Relaxed structures from a DFT study of the aqueous cleavage of the Hf-O bond of Hf(OH)3-OHf(OH)3 (a cluster model of HfO2) by HF2⁻; 1 further explicit water

They can include metastable forms and fragments. Learned potentials proposed many of the starting structures.

A reactant or product on its own (2 F, 3 H and 1 O atoms, charge -1, singlet), relaxed in B3LYP-D4 in a continuum of water:
6
pbc="F F F"
F 1.807 -0.343 -1.01
O -0.357 -0.44 -0.1
F -1.109 1.635 0.703
H 0.75 -0.395 -0.551
H -0.736 0.616 0.323
H -0.355 -1.073 0.634

A reactant or product on its own (2 F, 3 H and 1 O atoms, charge -1, singlet), relaxed in B3LYP-D4 in a continuum of water:
6
pbc="F F F"
F 1.817 -0.315 -1.004
O -0.383 -0.439 -0.087
F -1.161 1.665 0.724
H 0.856 -0.37 -0.587
H -0.737 0.52 0.299
H -0.392 -1.061 0.656
